{"formula": "TaCl3", "sg": "C2/m", "xc": "MS2", "magnetic moment [Bohr magnetons per atom]": 0.0}
{"formula": "orthorhombic CrOCl", "sg": "Pmmn, No. 59", "xc": "LDA", "remark": "in its own antiferromagnetic order", "magnetic moment [Bohr magnetons per atom]": 0.0}
{"formula": "BaCuB2O5", "sg": "C2", "xc": "r2SCAN", "magnetic moment [Bohr magnetons per atom]": 0.1}
{"formula": "tetragonal BaMn2P2", "sg": "I4/mmm, No. 139", "xc": "revPBE+D3", "magnetic moment [Bohr magnetons per atom]": 0.6}
{"formula": "CdI2-type FeI2", "xc": "rev-vdW-DF2", "remark": "in its own antiferromagnetic order", "magnetic moment [Bohr magnetons per atom]": 0.0}
{"formula": "beta-FeSi2", "xc": "r2SCAN+D4", "magnetic moment [Bohr magnetons per atom]": 0.0}
{"formula": "tetragonal CsO2", "sg": "I4/mmm", "xc": "r2SCAN+D4", "remark": "in its own antiferromagnetic order", "magnetic moment [Bohr magnetons per atom]": 0.0}
{"formula": "AlB2-type MnB2", "xc": "PBE+D3", "remark": "in its own antiferromagnetic order", "magnetic moment [Bohr magnetons per atom]": 0.0, "measured": "saturation moment per atom = 0.0833 μB (AlB2 type, bulk magnetic measurements)"}